Relaxed structures from a DFT study of the reaction AlMe3 → AlMe2* + Me* (dissociative adsorption) on bare β-Si3N4(0001)

They can include metastable forms, forms that only their symmetry keeps from distorting, and reference structures, such as a clean host or a free molecule. Many lattices were held, and may come from another functional. Learned potentials proposed many of the starting structures, and made any amorphous part.

A slab (1 Al, 3 C, 27 H, 60 N and 45 Si atoms), relaxed in r2SCAN+rVV10 with the first 60 atoms held:
136
Lattice="13.1581 0 0 -6.5791 11.3953 0 0 0 25" pbc="T T F"
H 10.907 0.976 6
H 6.859 1.361 6
H 1.971 1.461 6
H 4.328 4.775 6
H 0.28 5.159 6
H 8.55 5.26 6
H -2.251 8.573 6
H 6.859 8.958 6
H 1.971 9.058 6
H 4.546 1.866 6.36
H -0.657 2.727 6.36
H 9.269 3.005 6.359
H -2.033 5.664 6.36
H 5.922 6.525 6.36
H 2.689 6.803 6.359
H 4.546 9.463 6.36
H -0.657 10.323 6.36
H -3.89 10.602 6.359
N 8.772 0 7.197
Si 10.487 0.212 7.197
Si 7.731 1.379 7.197
Si 1.52 2.207 7.197
N -0.203 2.392 7.197
N 4.609 2.426 7.197
N 8.752 2.779 7.197
N 2.193 3.798 7.197
Si 3.908 4.011 7.197
Si 1.152 5.177 7.197
Si 8.099 6.006 7.197
N -1.97 6.225 7.197
N 6.376 6.191 7.197
N 2.173 6.577 7.197
N -4.386 7.597 7.197
Si -2.672 7.809 7.197
Si 7.731 8.975 7.197
Si 1.52 9.804 7.197
N -0.203 9.989 7.197
N 4.609 10.023 7.197
N -4.406 10.375 7.197
N 4.386 0 8.649
N 10.985 1.02 8.649
N 1.97 1.372 8.649
N 6.783 1.406 8.649
Si 5.059 1.591 8.649
Si -1.152 2.42 8.649
Si 9.251 3.586 8.649
N -2.193 3.799 8.649
N 4.406 4.818 8.649
N 0.203 5.205 8.649
N 8.549 5.171 8.649
Si -1.52 5.389 8.649
Si 5.427 6.218 8.649
Si 2.672 7.384 8.649
N 4.386 7.597 8.649
N -2.173 8.617 8.649
N 1.97 8.969 8.649
N 6.782 9.003 8.649
Si 5.059 9.188 8.649
Si -1.152 10.017 8.649
Si -3.908 11.183 8.649
N 8.78 0.015 10.118
Si 10.506 0.214 10.132
Si 7.749 1.412 10.075
Si 1.479 2.205 10.071
N -0.242 2.362 10.118
N 4.677 2.42 10.117
N 8.732 2.837 10.124
N 2.198 3.801 10.119
Si 3.926 3.964 10.064
Si 1.162 5.191 10.069
Si 8.075 6.01 10.079
N -1.947 6.205 10.111
N 6.34 6.174 10.109
N 2.174 6.604 10.102
N 8.76 7.594 10.125
Si -2.664 7.785 10.07
Si 7.75 9.025 10.119
Si 1.491 9.825 10.059
N -0.226 9.957 10.101
N 4.61 10.012 10.078
N -4.403 10.42 10.104
N 2.06 1.453 11.516
N 4.36 4.802 11.548
N 0.232 5.141 11.539
N -2.258 8.635 11.521
N 2.001 9.024 11.517
Si 5.107 9.236 11.519
N 4.417 0.004 11.561
N 6.843 1.312 11.551
Si 5.12 1.563 11.637
N 10.938 3.786 11.601
N 8.466 5.234 11.605
Si -1.514 5.368 11.639
Si 5.395 6.178 11.568
Si 2.595 7.411 11.602
N 6.812 9.018 11.579
Si -1.169 9.996 11.625
Si -3.877 11.205 11.626
N 11.008 0.901 11.651
Si -1.189 2.376 11.658
Si 9.214 3.615 11.673
N 4.369 7.59 11.705
Si 8.015 1.398 12.788
Si 1.375 2.326 12.788
Si 3.89 3.736 12.793
Si 1.378 5.226 12.783
Si 7.884 6.301 12.801
Si -2.739 7.59 12.763
Si 1.325 9.967 12.764
N 4.682 2.377 13.05
N -0.196 2.485 13.014
N -1.961 6.209 13.017
N 6.249 6.445 13.041
N 2.193 6.595 13.012
N 4.568 9.77 13.031
N -0.253 9.932 13.029
N -4.401 10.52 13.021
N 8.744 2.8 13.056
Si 7.781 9.223 13.1
Si 10.62 0.006 13.158
N -4.382 7.666 13.229
N 2.219 11.332 13.236
N 2.227 3.788 13.261
Al 4.819 7.929 13.678
C 11.111 0.82 14.732
H 10.732 1.843 14.783
C 6.96 9.147 14.78
H 12.192 0.852 14.865
H 6.264 9.954 15.001
H 6.569 8.195 15.156
C 4.053 7.404 15.378
H -5.3 9.315 15.392
H 10.661 0.237 15.545
H 3.992 6.314 15.46
H 3.029 7.78 15.46
H 4.617 7.774 16.24

A slab (1 Al, 3 C, 27 H, 60 N and 45 Si atoms), relaxed in r2SCAN+rVV10 with the first 60 atoms held:
136
Lattice="13.1581 0 0 -6.5791 11.3953 0 0 0 25" pbc="T T F"
H 10.907 0.976 6
H 6.859 1.361 6
H 1.971 1.461 6
H 4.328 4.775 6
H 0.28 5.159 6
H 8.55 5.26 6
H -2.251 8.573 6
H 6.859 8.958 6
H 1.971 9.058 6
H 4.546 1.866 6.36
H -0.657 2.727 6.36
H 9.269 3.005 6.359
H -2.033 5.664 6.36
H 5.922 6.525 6.36
H 2.689 6.803 6.359
H 4.546 9.463 6.36
H -0.657 10.323 6.36
H -3.89 10.602 6.359
N 8.772 0 7.197
Si 10.487 0.212 7.197
Si 7.731 1.379 7.197
Si 1.52 2.207 7.197
N -0.203 2.392 7.197
N 4.609 2.426 7.197
N 8.752 2.779 7.197
N 2.193 3.798 7.197
Si 3.908 4.011 7.197
Si 1.152 5.177 7.197
Si 8.099 6.006 7.197
N -1.97 6.225 7.197
N 6.376 6.191 7.197
N 2.173 6.577 7.197
N -4.386 7.597 7.197
Si -2.672 7.809 7.197
Si 7.731 8.975 7.197
Si 1.52 9.804 7.197
N -0.203 9.989 7.197
N 4.609 10.023 7.197
N -4.406 10.375 7.197
N 4.386 0 8.649
N 10.985 1.02 8.649
N 1.97 1.372 8.649
N 6.783 1.406 8.649
Si 5.059 1.591 8.649
Si -1.152 2.42 8.649
Si 9.251 3.586 8.649
N -2.193 3.799 8.649
N 4.406 4.818 8.649
N 0.203 5.205 8.649
N 8.549 5.171 8.649
Si -1.52 5.389 8.649
Si 5.427 6.218 8.649
Si 2.672 7.384 8.649
N 4.386 7.597 8.649
N -2.173 8.617 8.649
N 1.97 8.969 8.649
N 6.782 9.003 8.649
Si 5.059 9.188 8.649
Si -1.152 10.017 8.649
Si -3.908 11.183 8.649
N 8.783 0 10.145
Si 10.513 0.188 10.105
Si 7.756 1.393 10.055
Si 1.495 2.209 10.066
N -0.224 2.377 10.107
N 4.642 2.413 10.11
N 8.742 2.82 10.113
N 2.196 3.799 10.127
Si 3.926 3.981 10.069
Si 1.168 5.2 10.065
Si 8.07 6.007 10.068
N 6.349 6.146 10.112
N -1.921 6.222 10.114
N 2.166 6.603 10.103
N 8.77 7.596 10.113
Si -2.659 7.788 10.071
Si 7.742 9 10.071
Si 1.494 9.793 10.116
N -0.23 9.957 10.114
N 4.653 10.011 10.112
N -4.425 10.417 10.112
N 6.799 1.331 11.504
N 2.027 1.433 11.533
N 4.338 4.814 11.545
N 0.238 5.124 11.542
N 8.605 5.245 11.545
N -2.275 8.642 11.533
N 6.807 8.914 11.539
N 10.949 1.041 11.565
Si 5.075 1.565 11.623
Si -1.166 2.432 11.611
Si 9.249 3.616 11.633
N -2.193 3.815 11.598
Si -1.498 5.395 11.637
Si 5.414 6.195 11.632
Si 2.681 7.402 11.604
N 4.392 7.576 11.579
N 2.008 9 11.573
Si 5.058 9.168 11.629
Si -3.903 11.197 11.631
N -2.195 11.387 11.592
Si -1.149 10.002 11.651
Si 7.951 1.458 12.713
Si 1.361 2.352 12.777
Si 3.897 3.758 12.788
Si 1.391 5.225 12.772
Si 7.915 6.174 12.783
Si -2.696 7.594 12.789
Si -5.213 9.071 12.781
Si 10.633 0.107 12.965
N -0.221 2.426 13.023
N 4.655 2.373 13.044
N 8.747 2.814 13.027
N -1.928 6.211 13.045
N 6.335 6.172 13.045
N 2.233 6.564 13.014
Si 1.363 9.742 13.003
N -0.257 9.886 13.044
N 4.655 9.995 13.016
N -4.424 10.44 13.045
N 8.723 0.008 13.221
N 2.218 3.778 13.265
N -4.382 7.611 13.258
H 2.194 7.975 14.221
H 11.845 1.415 14.269
C 2.108 9.012 14.65
C 10.974 0.854 14.711
H 3.181 9.065 14.953
Al 2.583 11.065 15.003
H 10.396 1.679 15.146
H 11.479 0.234 15.464
H 1.428 8.91 15.5
C 8.46 0.18 16.719
H 8.357 1.266 16.797
H 0.896 11.13 16.887
H 2.533 11.251 17.537

A slab (1 Al, 3 C, 27 H, 60 N and 45 Si atoms), relaxed in r2SCAN+rVV10 with the first 60 atoms held:
136
Lattice="13.1581 0 0 -6.5791 11.3953 0 0 0 25" pbc="T T F"
H 10.907 0.976 6
H 6.859 1.361 6
H 1.971 1.461 6
H 4.328 4.775 6
H 0.28 5.159 6
H 8.55 5.26 6
H -2.251 8.573 6
H 6.859 8.958 6
H 1.971 9.058 6
H 4.546 1.866 6.36
H -0.657 2.727 6.36
H 9.269 3.005 6.359
H -2.033 5.664 6.36
H 5.922 6.525 6.36
H 2.689 6.803 6.359
H 4.546 9.463 6.36
H -0.657 10.323 6.36
H -3.89 10.602 6.359
N 8.772 0 7.197
Si 10.487 0.212 7.197
Si 7.731 1.379 7.197
Si 1.52 2.207 7.197
N -0.203 2.392 7.197
N 4.609 2.426 7.197
N 8.752 2.779 7.197
N 2.193 3.798 7.197
Si 3.908 4.011 7.197
Si 1.152 5.177 7.197
Si 8.099 6.006 7.197
N -1.97 6.225 7.197
N 6.376 6.191 7.197
N 2.173 6.577 7.197
N -4.386 7.597 7.197
Si -2.672 7.809 7.197
Si 7.731 8.975 7.197
Si 1.52 9.804 7.197
N -0.203 9.989 7.197
N 4.609 10.023 7.197
N -4.406 10.375 7.197
N 4.386 0 8.649
N 10.985 1.02 8.649
N 1.97 1.372 8.649
N 6.783 1.406 8.649
Si 5.059 1.591 8.649
Si -1.152 2.42 8.649
Si 9.251 3.586 8.649
N -2.193 3.799 8.649
N 4.406 4.818 8.649
N 0.203 5.205 8.649
N 8.549 5.171 8.649
Si -1.52 5.389 8.649
Si 5.427 6.218 8.649
Si 2.672 7.384 8.649
N 4.386 7.597 8.649
N -2.173 8.617 8.649
N 1.97 8.969 8.649
N 6.782 9.003 8.649
Si 5.059 9.188 8.649
Si -1.152 10.017 8.649
Si -3.908 11.183 8.649
Si 10.527 0.192 10.126
Si 7.754 1.407 10.063
Si 1.489 2.21 10.068
N -0.229 2.37 10.107
N 4.652 2.414 10.114
N 8.738 2.826 10.113
N 2.193 3.8 10.121
Si 3.923 3.982 10.07
Si 1.167 5.207 10.071
Si 8.068 6.009 10.069
N -1.919 6.22 10.114
N 6.348 6.151 10.11
N 2.158 6.619 10.111
N -4.385 7.597 10.114
Si -2.657 7.782 10.07
Si 7.743 9.001 10.072
Si 1.498 9.815 10.065
N -0.23 9.955 10.113
N 4.652 10.012 10.11
N -4.422 10.419 10.114
N 8.781 0.011 10.151
N 6.812 1.318 11.525
N 2.035 1.444 11.538
N 4.33 4.823 11.54
N 0.243 5.142 11.549
N 8.6 5.247 11.545
N -2.266 8.628 11.544
N 6.806 8.909 11.534
N 2.036 9.034 11.524
N 10.946 1.028 11.595
Si 5.081 1.572 11.632
Si -1.17 2.423 11.624
Si 9.252 3.622 11.628
N -2.193 3.813 11.588
Si -1.492 5.388 11.639
Si 5.406 6.203 11.629
Si 2.679 7.408 11.629
N 4.386 7.583 11.571
Si 5.058 9.175 11.636
Si -1.174 9.995 11.634
Si -3.911 11.205 11.635
N -2.193 11.388 11.598
Si 7.958 1.466 12.75
Si 1.367 2.388 12.773
Si 3.902 3.774 12.793
Si 1.395 5.274 12.788
Si 7.898 6.164 12.786
Si -2.726 7.571 12.787
Si -5.231 9.071 12.788
Si 1.341 9.944 12.752
N 4.662 2.388 13.044
N -0.209 2.467 13.012
N 8.742 2.831 13.025
N -1.944 6.198 13.045
N 6.319 6.161 13.045
N 2.186 6.641 13.045
N -0.236 9.953 13.033
N 4.665 9.981 13.023
N -4.413 10.426 13.039
Si 10.715 0.119 13.063
N 2.228 3.816 13.26
N 8.756 7.604 13.258
N 2.154 11.39 13.342
C 10.992 0.993 14.698
H 12.059 1.193 14.809
H 10.478 1.953 14.805
H 3.172 9.031 15.333
Al 2.175 11.391 15.288
H 10.802 0.313 15.56
H 8.096 2.458 15.702
H 6.716 1.373 15.867
H 1.496 9.021 15.904
C 2.437 9.584 15.929
C 7.789 1.477 16.074
H 2.775 9.568 16.971
H 7.895 1.479 17.164

A slab (1 Al, 3 C, 27 H, 60 N and 45 Si atoms), relaxed in r2SCAN+rVV10 with the first 60 atoms held:
136
Lattice="13.1581 0 0 -6.5791 11.3953 0 0 0 25" pbc="T T F"
H 10.907 0.976 6
H 6.859 1.361 6
H 1.971 1.461 6
H 4.328 4.775 6
H 0.28 5.159 6
H 8.55 5.26 6
H -2.251 8.573 6
H 6.859 8.958 6
H 1.971 9.058 6
H 4.546 1.866 6.36
H -0.657 2.727 6.36
H 9.268 3.005 6.359
H -2.033 5.664 6.36
H 5.922 6.525 6.36
H 2.69 6.803 6.359
H 4.546 9.463 6.36
H -0.657 10.323 6.36
H -3.89 10.602 6.359
N 8.772 0 7.197
Si 10.487 0.212 7.197
Si 7.731 1.378 7.197
Si 1.52 2.207 7.197
N -0.203 2.392 7.197
N 4.609 2.426 7.197
N 8.752 2.779 7.197
N 2.193 3.798 7.197
Si 3.908 4.011 7.197
Si 1.152 5.177 7.197
Si 8.099 6.006 7.197
N -1.97 6.225 7.197
N 6.376 6.19 7.197
N 2.173 6.577 7.197
N -4.386 7.597 7.197
Si -2.672 7.809 7.197
Si 7.731 8.975 7.197
Si 1.52 9.804 7.197
N -0.203 9.989 7.197
N 4.609 10.023 7.197
N -4.406 10.375 7.197
N 4.386 0 8.649
N 10.985 1.02 8.649
N 1.97 1.372 8.649
N 6.782 1.406 8.649
Si 5.059 1.591 8.649
Si -1.152 2.42 8.649
Si 9.251 3.586 8.649
N -2.193 3.798 8.649
N 4.406 4.818 8.649
N 0.203 5.205 8.649
N 8.549 5.171 8.649
Si -1.52 5.39 8.649
Si 5.427 6.218 8.649
Si 2.672 7.384 8.649
N 4.386 7.597 8.649
N -2.173 8.617 8.649
N 1.97 8.969 8.649
N 6.782 9.003 8.649
Si 5.059 9.188 8.649
Si -1.152 10.017 8.649
Si -3.908 11.183 8.649
Si 10.527 0.192 10.126
Si 7.754 1.407 10.063
Si 1.488 2.21 10.069
N -0.229 2.371 10.108
N 4.652 2.414 10.114
N 8.738 2.827 10.114
N 2.193 3.8 10.121
Si 3.922 3.982 10.071
Si 1.166 5.206 10.072
Si 8.068 6.009 10.069
N -1.919 6.22 10.114
N 6.348 6.15 10.111
N 2.158 6.618 10.11
N -4.385 7.597 10.114
Si -2.657 7.782 10.07
Si 7.743 9.001 10.072
Si 1.498 9.815 10.065
N -0.23 9.955 10.113
N 4.652 10.011 10.11
N -4.422 10.42 10.114
N 8.781 0.011 10.151
N 6.812 1.318 11.525
N 2.034 1.444 11.539
N 4.33 4.822 11.541
N 8.6 5.247 11.546
N -2.266 8.628 11.544
N 6.806 8.91 11.534
N 2.036 9.033 11.522
N 10.946 1.027 11.595
Si 5.081 1.572 11.632
Si -1.171 2.423 11.626
Si 9.252 3.622 11.63
N -2.194 3.813 11.589
N 0.243 5.141 11.55
Si -1.492 5.388 11.64
Si 5.406 6.203 11.629
Si 2.679 7.406 11.628
N 4.386 7.582 11.57
Si 5.058 9.175 11.635
Si -1.174 9.995 11.634
Si -3.911 11.206 11.636
N -2.193 11.389 11.599
Si 1.341 9.942 12.749
Si 7.958 1.466 12.75
Si 1.365 2.387 12.775
Si 3.9 3.772 12.793
Si 1.394 5.274 12.788
Si 7.897 6.166 12.786
Si -2.726 7.571 12.787
Si -5.231 9.072 12.788
N 4.663 2.387 13.046
N -0.211 2.465 13.015
N 8.742 2.831 13.028
N -1.944 6.199 13.045
N 6.319 6.164 13.044
N 2.187 6.64 13.044
N -0.236 9.95 13.033
N 4.663 9.979 13.023
N -4.413 10.426 13.04
Si 10.717 0.119 13.066
N 2.227 3.815 13.262
N 8.756 7.605 13.258
N 2.151 11.389 13.34
C 10.991 0.983 14.703
H 12.06 1.156 14.844
H 10.488 1.947 14.807
H 3.114 8.982 15.256
Al 2.129 11.347 15.282
H 10.758 0.298 15.553
H 6.712 1.435 15.774
H 8.176 2.414 15.808
H 1.448 8.963 15.858
C 2.392 9.523 15.877
C 7.767 1.438 16.084
H 2.752 9.482 16.911
H 7.768 1.363 17.176

A slab (1 Al, 3 C, 27 H, 60 N and 45 Si atoms), relaxed in r2SCAN+rVV10 with the first 60 atoms held:
136
Lattice="13.1581 0 0 -6.5791 11.3953 0 0 0 25" pbc="T T F"
H 10.907 0.976 6
H 6.859 1.361 6
H 1.971 1.461 6
H 4.328 4.775 6
H 0.28 5.159 6
H 8.55 5.26 6
H -2.251 8.573 6
H 6.859 8.958 6
H 1.971 9.058 6
H 4.546 1.866 6.36
H -0.657 2.727 6.36
H 9.269 3.005 6.359
H -2.033 5.664 6.36
H 5.922 6.525 6.36
H 2.689 6.803 6.359
H 4.546 9.463 6.36
H -0.657 10.323 6.36
H -3.89 10.602 6.359
N 8.772 0 7.197
Si 10.487 0.212 7.197
Si 7.731 1.379 7.197
Si 1.52 2.207 7.197
N -0.203 2.392 7.197
N 4.609 2.426 7.197
N 8.752 2.779 7.197
N 2.193 3.798 7.197
Si 3.908 4.011 7.197
Si 1.152 5.177 7.197
Si 8.099 6.006 7.197
N -1.97 6.225 7.197
N 6.376 6.191 7.197
N 2.173 6.577 7.197
N -4.386 7.597 7.197
Si -2.672 7.809 7.197
Si 7.731 8.975 7.197
Si 1.52 9.804 7.197
N -0.203 9.989 7.197
N 4.609 10.023 7.197
N -4.406 10.375 7.197
N 4.386 0 8.649
N 10.985 1.02 8.649
N 1.97 1.372 8.649
N 6.783 1.406 8.649
Si 5.059 1.591 8.649
Si -1.152 2.42 8.649
Si 9.251 3.586 8.649
N -2.193 3.799 8.649
N 4.406 4.818 8.649
N 0.203 5.205 8.649
N 8.549 5.171 8.649
Si -1.52 5.389 8.649
Si 5.427 6.218 8.649
Si 2.672 7.384 8.649
N 4.386 7.597 8.649
N -2.173 8.617 8.649
N 1.97 8.969 8.649
N 6.782 9.003 8.649
Si 5.059 9.188 8.649
Si -1.152 10.017 8.649
Si -3.908 11.183 8.649
N 8.78 0.015 10.116
Si 10.506 0.213 10.132
Si 7.749 1.411 10.075
Si 1.479 2.204 10.072
N -0.243 2.362 10.117
N 4.677 2.42 10.116
N 8.733 2.836 10.123
N 2.198 3.801 10.118
Si 3.926 3.963 10.063
Si 1.162 5.19 10.07
Si 8.075 6.01 10.078
N -1.947 6.204 10.11
N 6.34 6.175 10.109
N 2.175 6.604 10.102
N 8.76 7.593 10.125
Si -2.664 7.785 10.07
Si 7.75 9.025 10.119
Si 1.49 9.824 10.06
N -0.226 9.956 10.1
N 4.61 10.011 10.079
N -4.403 10.42 10.104
N 2.059 1.452 11.516
N 4.36 4.8 11.548
N 0.233 5.142 11.54
N -2.257 8.634 11.522
N 2 9.022 11.517
Si 5.108 9.236 11.52
N 4.418 0.004 11.558
N 6.844 1.313 11.55
Si 5.12 1.561 11.635
N 10.937 3.785 11.599
N 8.465 5.234 11.605
Si -1.514 5.368 11.639
Si 5.394 6.176 11.568
Si 2.595 7.41 11.602
N 6.813 9.018 11.58
Si -1.169 9.995 11.625
Si -3.877 11.204 11.626
N 11.008 0.9 11.651
Si -1.19 2.376 11.657
Si 9.214 3.615 11.673
N 4.369 7.589 11.707
Si 8.014 1.397 12.789
Si 1.375 2.322 12.789
Si 3.889 3.732 12.791
Si 1.38 5.225 12.783
Si 7.883 6.301 12.8
Si -2.74 7.589 12.763
Si 1.324 9.966 12.765
N 4.681 2.373 13.048
N -0.197 2.487 13.013
N -1.963 6.208 13.017
N 6.248 6.443 13.042
N 2.197 6.593 13.013
N 4.566 9.768 13.032
N -0.254 9.934 13.029
N -4.398 10.518 13.021
N 8.744 2.799 13.055
Si 7.781 9.223 13.101
Si 10.619 0.005 13.158
N -4.383 7.665 13.23
N 2.218 11.331 13.236
N 2.227 3.785 13.259
Al 4.812 7.925 13.679
C 11.111 0.825 14.729
H 10.735 1.849 14.774
C 6.958 9.146 14.779
H 12.191 0.854 14.865
H 6.271 9.959 15.004
H 6.553 8.197 15.146
C 4.058 7.403 15.387
H -5.303 9.297 15.396
H 10.656 0.249 15.544
H 4.023 6.313 15.489
H 3.025 7.756 15.466
H 4.615 7.799 16.241

A slab (1 Al, 3 C, 27 H, 60 N and 45 Si atoms), relaxed in r2SCAN+rVV10 with the first 60 atoms held:
136
Lattice="13.1581 0 0 -6.5791 11.3953 0 0 0 25" pbc="T T F"
H 10.907 0.976 6
H 6.859 1.361 6
H 1.971 1.461 6
H 4.328 4.775 6
H 0.28 5.159 6
H 8.55 5.26 6
H -2.251 8.573 6
H 6.859 8.958 6
H 1.971 9.058 6
H 4.546 1.866 6.36
H -0.657 2.727 6.36
H 9.269 3.005 6.359
H -2.033 5.664 6.36
H 5.922 6.525 6.36
H 2.689 6.803 6.359
H 4.546 9.463 6.36
H -0.657 10.323 6.36
H -3.89 10.602 6.359
N 8.772 0 7.197
Si 10.487 0.212 7.197
Si 7.731 1.379 7.197
Si 1.52 2.207 7.197
N -0.203 2.392 7.197
N 4.609 2.426 7.197
N 8.752 2.779 7.197
N 2.193 3.798 7.197
Si 3.908 4.011 7.197
Si 1.152 5.177 7.197
Si 8.099 6.006 7.197
N -1.97 6.225 7.197
N 6.376 6.191 7.197
N 2.173 6.577 7.197
N -4.386 7.597 7.197
Si -2.672 7.809 7.197
Si 7.731 8.975 7.197
Si 1.52 9.804 7.197
N -0.203 9.989 7.197
N 4.609 10.023 7.197
N -4.406 10.375 7.197
N 4.386 0 8.649
N 10.985 1.02 8.649
N 1.97 1.372 8.649
N 6.783 1.406 8.649
Si 5.059 1.591 8.649
Si -1.152 2.42 8.649
Si 9.251 3.586 8.649
N -2.193 3.799 8.649
N 4.406 4.818 8.649
N 0.203 5.205 8.649
N 8.549 5.171 8.649
Si -1.52 5.389 8.649
Si 5.427 6.218 8.649
Si 2.672 7.384 8.649
N 4.386 7.597 8.649
N -2.173 8.617 8.649
N 1.97 8.969 8.649
N 6.782 9.003 8.649
Si 5.059 9.188 8.649
Si -1.152 10.017 8.649
Si -3.908 11.183 8.649
N 8.78 0.015 10.117
Si 10.506 0.214 10.131
Si 7.749 1.411 10.075
Si 1.479 2.204 10.072
N -0.242 2.362 10.117
N 4.676 2.42 10.117
N 8.732 2.836 10.123
N 2.198 3.801 10.118
Si 3.926 3.963 10.063
Si 1.162 5.189 10.069
Si 8.075 6.01 10.079
N -1.947 6.204 10.11
N 6.339 6.175 10.109
N 2.174 6.603 10.102
N 8.76 7.593 10.125
Si -2.665 7.785 10.07
Si 7.75 9.024 10.119
Si 1.49 9.824 10.059
N -0.226 9.956 10.101
N 4.61 10.012 10.078
N -4.403 10.419 10.104
N 2.059 1.45 11.516
N 4.36 4.801 11.548
N 0.231 5.14 11.538
N -2.257 8.634 11.522
N 2.001 9.022 11.517
Si 5.107 9.236 11.52
N 4.418 0.003 11.561
N 11.007 0.902 11.65
N 6.843 1.311 11.55
Si 5.12 1.562 11.636
N 10.937 3.785 11.599
N 8.466 5.234 11.604
Si -1.515 5.368 11.638
Si 5.395 6.177 11.57
Si 2.594 7.409 11.601
N 6.812 9.017 11.58
Si -1.168 9.994 11.626
Si -3.877 11.202 11.628
Si -1.19 2.376 11.656
Si 9.213 3.615 11.672
N 4.369 7.591 11.708
Si 8.013 1.398 12.788
Si 1.374 2.322 12.788
Si 3.889 3.734 12.791
Si 1.377 5.223 12.782
Si 7.883 6.298 12.801
Si -2.741 7.588 12.763
Si 1.326 9.966 12.765
N 4.682 2.376 13.049
N -0.198 2.485 13.013
N -1.962 6.207 13.017
N 6.248 6.439 13.044
N 2.192 6.591 13.011
N 4.565 9.772 13.03
N -0.251 9.929 13.03
N -4.4 10.516 13.022
N 8.743 2.8 13.055
Si 7.78 9.22 13.101
Si 10.619 0.008 13.157
N -4.383 7.663 13.229
N 2.218 11.332 13.235
N 2.226 3.784 13.257
Al 4.809 7.933 13.679
C 11.112 0.828 14.728
H 10.751 1.857 14.767
C 6.954 9.14 14.776
H 12.192 0.842 14.87
H 6.277 9.962 14.999
H 6.535 8.195 15.141
C 4.039 7.426 15.383
H 2.974 7.666 15.401
H -5.31 9.274 15.401
H 10.644 0.261 15.542
H 4.123 6.347 15.551
H 4.517 7.929 16.228

A slab (1 Al, 3 C, 27 H, 60 N and 45 Si atoms), relaxed in r2SCAN+rVV10 with the first 60 atoms held:
136
Lattice="13.1581 0 0 -6.5791 11.3953 0 0 0 25" pbc="T T F"
H 10.907 0.976 6
H 6.859 1.361 6
H 1.971 1.461 6
H 4.328 4.775 6
H 0.28 5.159 6
H 8.55 5.26 6
H -2.251 8.573 6
H 6.859 8.958 6
H 1.971 9.058 6
H 4.546 1.866 6.36
H -0.657 2.727 6.36
H 9.268 3.005 6.359
H -2.033 5.664 6.36
H 5.922 6.525 6.36
H 2.69 6.803 6.359
H 4.546 9.463 6.36
H -0.657 10.323 6.36
H -3.89 10.602 6.359
N 8.772 0 7.197
Si 10.487 0.212 7.197
Si 7.731 1.378 7.197
Si 1.52 2.207 7.197
N -0.203 2.392 7.197
N 4.609 2.426 7.197
N 8.752 2.779 7.197
N 2.193 3.798 7.197
Si 3.908 4.011 7.197
Si 1.152 5.177 7.197
Si 8.099 6.006 7.197
N -1.97 6.225 7.197
N 6.376 6.19 7.197
N 2.173 6.577 7.197
N -4.386 7.597 7.197
Si -2.672 7.809 7.197
Si 7.731 8.975 7.197
Si 1.52 9.804 7.197
N -0.203 9.989 7.197
N 4.609 10.023 7.197
N -4.406 10.375 7.197
N 4.386 0 8.649
N 10.985 1.02 8.649
N 1.97 1.372 8.649
N 6.782 1.406 8.649
Si 5.059 1.591 8.649
Si -1.152 2.42 8.649
Si 9.251 3.586 8.649
N -2.193 3.798 8.649
N 4.406 4.818 8.649
N 0.203 5.205 8.649
N 8.549 5.171 8.649
Si -1.52 5.39 8.649
Si 5.427 6.218 8.649
Si 2.672 7.384 8.649
N 4.386 7.597 8.649
N -2.173 8.617 8.649
N 1.97 8.969 8.649
N 6.782 9.003 8.649
Si 5.059 9.188 8.649
Si -1.152 10.017 8.649
Si -3.908 11.183 8.649
N 8.78 0.015 10.116
Si 10.506 0.214 10.132
Si 7.749 1.411 10.075
Si 1.479 2.204 10.072
N -0.243 2.361 10.118
N 4.676 2.42 10.116
N 8.733 2.836 10.123
N 2.198 3.801 10.118
Si 3.926 3.963 10.063
Si 1.162 5.19 10.07
Si 8.075 6.01 10.079
N -1.947 6.204 10.111
N 6.34 6.174 10.109
N 2.175 6.603 10.103
N 8.76 7.594 10.125
Si -2.664 7.785 10.07
Si 7.749 9.024 10.119
Si 1.49 9.824 10.06
N -0.226 9.956 10.101
N 4.61 10.011 10.079
N -4.404 10.42 10.105
N 2.059 1.452 11.516
N 4.36 4.8 11.549
N 0.232 5.14 11.539
N -2.257 8.635 11.522
N 2 9.022 11.518
Si 5.107 9.235 11.52
N 4.417 0.003 11.559
N 6.842 1.312 11.55
Si 5.119 1.561 11.636
N 10.937 3.785 11.599
N 8.467 5.234 11.604
Si -1.514 5.368 11.639
Si 5.395 6.176 11.569
Si 2.595 7.41 11.603
N 6.812 9.016 11.58
Si -1.169 9.995 11.625
Si -3.878 11.203 11.627
N 11.007 0.901 11.651
Si -1.19 2.376 11.657
Si 9.214 3.615 11.673
N 4.369 7.589 11.708
Si 8.013 1.397 12.788
Si 1.375 2.323 12.789
Si 3.889 3.734 12.792
Si 1.378 5.224 12.783
Si 7.884 6.3 12.801
Si -2.739 7.589 12.763
Si 1.325 9.965 12.766
N 4.68 2.374 13.048
N -0.197 2.486 13.014
N -1.961 6.208 13.017
N 6.249 6.44 13.043
N 2.193 6.593 13.013
N 4.566 9.769 13.031
N -0.253 9.934 13.03
N -4.402 10.519 13.021
N 8.743 2.799 13.055
Si 7.78 9.221 13.1
Si 10.619 0.005 13.157
N -4.382 7.664 13.229
N 2.218 11.331 13.235
N 2.226 3.785 13.26
Al 4.816 7.928 13.681
C 11.111 0.82 14.731
H 10.732 1.843 14.783
C 6.955 9.14 14.776
H 12.192 0.852 14.862
H 6.271 9.956 14.999
H 6.546 8.192 15.143
C 4.06 7.402 15.386
H -5.308 9.284 15.398
H 10.661 0.237 15.543
H 4.036 6.312 15.487
H 3.023 7.744 15.461
H 4.61 7.803 16.242
